{"compound": "gas-phase protolysis MnCp2 + CH3CH2OH → Mn(CH3CH2O)Cp + CpH", "method": "ωB97X-D3(BJ)", "remark": "a ground state's spin is unsure", "reaction entropy ΔSr (298 K, 1 bar) [J/(mol K)]": 24.6, "zero-point vibrational energy contribution to the heat of reaction [kJ/mol]": -1.3}
{"compound": "otherwise H-covered Si(110)", "system": "band of the bend of SiH bonded to Ge and two Si (mixed with the bend of SiH bonded to three Si; 2 modes per cell) beside the reacting site before the step SiH2Cl2(g) → SiH2Cl* + Cl* (at two bonded surface atoms (bare Si and bare Ge)), 1.3 nm² cell", "method": "r2SCAN+rVV10", "contrib. of named motion to band [%]": 69}